Simulation summary

Task: estimate the r2SCAN meta-GGA result for Dy₃Ir₄Ge₁₃ (space group Pm3̄n).
Answer: mean Bader effective charge Q_B of Dy 1.66 e, mean Bader effective charge Q_B of Ir -1.17 e and mean Bader effective charge Q_B of Ge -0.02 e

Task: estimate the r2SCAN meta-GGA result for Mg₄IrPtSn₂ (space group P6̄m2).
Answer: mean Bader effective charge Q_B of Mg 1.55 e, mean Bader effective charge Q_B of Ir -3.22 e, mean Bader effective charge Q_B of Pt -2.77 e and mean Bader effective charge Q_B of Sn -0.11 e

Q: What does r2SCAN+U give for KCeTiO₄ (space group P4/nmm)?
A: The mean Bader effective charge Q_B of K is 0.84 e, the mean Bader effective charge Q_B of Ce is 2.11 e, the mean Bader effective charge Q_B of Ti is 2.31 e and the mean Bader effective charge Q_B of O is -1.31 e.

Q: What does r2SCAN meta-GGA give for Rh₄AgZn₅ (space group P4/mmm)?
A: The mean Bader effective charge Q_B of Rh is -0.50 e, the mean Bader effective charge Q_B of Ag is -0.20 e and the mean Bader effective charge Q_B of Zn is 0.44 e.

Task: estimate the r2SCAN meta-GGA result for Ti2FeCoIr2Ga2 (space group P-4m2).
Answer: mean Bader effective charge Q_B of Ti 1.49 e, mean Bader effective charge Q_B of Fe -0.18 e, mean Bader effective charge Q_B of Co -0.19 e, mean Bader effective charge Q_B of Ir -1.71 e and mean Bader effective charge Q_B of Ga 0.40 e

Task: estimate the r2SCAN meta-GGA result for SrPtAl₉ (space group P6₃/mmc).
Answer: mean Bader effective charge Q_B of Sr 1.34 e, mean Bader effective charge Q_B of Pt -4.77 e and mean Bader effective charge Q_B of Al 0.38 e

Task: estimate the r2SCAN meta-GGA result for AgScHfS4 (space group Imma).
Answer: mean Bader effective charge Q_B of Ag 0.50 e, mean Bader effective charge Q_B of Sc 1.88 e, mean Bader effective charge Q_B of Hf 2.27 e and mean Bader effective charge Q_B of S -1.16 e

Q: What does r2SCAN meta-GGA give for Ba₆Rh₂Te (space group P3̄1m)?
A: The mean Bader effective charge Q_B of Ba is 0.93 e, the mean Bader effective charge Q_B of Rh is -2.01 e and the mean Bader effective charge Q_B of Te is -1.57 e.

Task: estimate the r2SCAN meta-GGA result for Ba₃Mg₂In (space group Cmmm).
Answer: mean Bader effective charge Q_B of Ba 0.98 e, mean Bader effective charge Q_B of Mg -0.76 e and mean Bader effective charge Q_B of In -1.42 e

Task: estimate the r2SCAN meta-GGA result for Ca3Pd8Ga (space group R3m).
Answer: mean Bader effective charge Q_B of Ca 1.39 e, mean Bader effective charge Q_B of Pd -0.55 e and mean Bader effective charge Q_B of Ga 0.25 e

Task: estimate the r2SCAN+rVV10 result for Rb₃GdBr₂Cl₄ (space group C2).
Answer: mean Bader effective charge Q_B of Rb 0.86 e, mean Bader effective charge Q_B of Gd 2.08 e, mean Bader effective charge Q_B of Br -0.76 e and mean Bader effective charge Q_B of Cl -0.78 e

Task: estimate the r2SCAN+rVV10 result for C₁₈H₁₀S₂ (space group P2₁/c).
Answer: mean Bader effective charge Q_B of C -0.06 e, mean Bader effective charge Q_B of H 0.06 e and mean Bader effective charge Q_B of S 0.26 e